Within r²SCAN+SOC, Bi replacing Mo (BiMo) (site 1 of 3) in Mo<sub>3</sub>Ti<sub>5</sub>N<sub>4</sub> (Pmm2) (1 in every 6 substituted) (remark: doubtful: it includes the strain energy of another functional's geometry) is found to have an energy of substitution of 3.98 eV.

Within HSE06, In replacing Zr (InZr) in NbZrNO<sub>3</sub> (P2<sub>1</sub>) (1 in every 4 substituted) is found to have an energy of substitution of 7.45 eV.

Within BLYP, Sn replacing Al (SnAl) (site 1 of 2) in ordered Ga<sub>0.25</sub>Al<sub>0.75</sub>As (I-42m) (1 in every 15 substituted) (remark: doubtful: it includes the strain energy of another functional's geometry) is found to have an energy of substitution of 2.51 eV.

Zn replacing Al (ZnAl) in AlCuCa (P31m) (1 in every 9 substituted) was studied in WC (remark: doubtful: it includes the strain energy of another functional's geometry), where its energy of substitution equals 0.40 eV.

Within MACE-MPA-0+D3(BJ) (machine-learned potential), Rb replacing Cs (RbCs) in ordered Cs<sub>0.5</sub>K<sub>0.5</sub>ClF (I4mm) (1 in every 5 substituted) is found to have an energy of substitution of -0.01 eV.

Within r²SCAN+SOC, Te replacing Se (TeSe) (next to 6 La) in YLa<sub>4</sub>Se<sub>5</sub> (I4/mmm) (1 in every 25 substituted) is found to have an energy of substitution of 1.13 eV.

Within PBEsol, Si replacing Ga (SiGa) (site 5 of 7) in Ga<sub>7</sub>As<sub>3</sub>Sb<sub>4</sub> (Cm) (1 in every 21 substituted) (remark: doubtful: it includes the strain energy of another functional's geometry) is found to have an energy of substitution of 1.00 eV.

In substituting for Ca (8-fold site) in Ca4IrO6 (R-3c) (1 in 16) was studied in PBEsol, where its energy of substitution equals 3.91 eV.

Within PET-OMat-S (machine-learned potential), Ca replacing Y (CaY) (next to 1 Sn, 6 Y and 7 Zn) in SnZn<sub>3</sub>Y<sub>4</sub> (R-3m) (1 in every 16 substituted) is found to have an energy of substitution of 0.33 eV.

Within HSE06, I replacing Se (ISe) in ZnBeSe<sub>2</sub> (P-4m2) (1 in every 16 substituted) (remark: doubtful: it includes the strain energy of another functional's geometry) is found to have an energy of substitution of 3.23 eV.

Within PET-OMAD-S (machine-learned potential), N replacing C (NC) in AuHf<sub>4</sub>C<sub>2</sub>S (P-6m2) (1 in every 8 substituted) is found to have an energy of substitution of -1.58 eV.

Within r2SCAN, Nb replacing Ta (NbTa) (next to 2 Ta and 6 W) in W<sub>13</sub>Ta<sub>3</sub> (Amm2) (1 in every 6 substituted) is found to have an energy of substitution of 0.12 eV.

Mn replacing Pt (MnPt) in FeSi-type AlPt (1 in every 16 substituted) was studied in BEEF-vdW (remark: doubtful: it includes the strain energy of another functional's geometry), where its energy of substitution equals 1.78 eV.

Sn replacing Mg (SnMg) in Pt<sub>9</sub>YMg<sub>2</sub> (P4/mmm) (1 in every 4 substituted) was studied in TM (remark: doubtful: it includes the strain energy of another functional's geometry), where its energy of substitution equals 0.03 eV.

Within vdW-DF3-opt1, Sr substituting for Ba in BaCd2 (Imma) (1 in 8) (remark: doubtful: it includes the strain energy of another functional's geometry) is found to have an energy of substitution of 0.02 eV.

Within HSE06, Si replacing C (SiC) (next to 2 Ti and 4 Zr) in Ti<sub>2</sub>ZrC<sub>3</sub> (I4/mmm) (1 in every 15 substituted) is found to have an energy of substitution of 3.76 eV.